| formula | case | theory | remark | quadrupole coupling eQVzz/h of ⁹¹Zr [MHz] |
|---|---|---|---|---|
| m-zirconia | (Hf_Zr–Cl_O) defect complex, charge 0, spin 1/2, on the O site with 3 Zr at a mean 2.09 Å, about C1 symmetry, nucleus: Zr with 7 O at 2.06 to 2.29 Å, 5.58 Å from the atom with the most spin | DD-PBE0 on HSE06 geometries | not checked against measurements | -25.9 |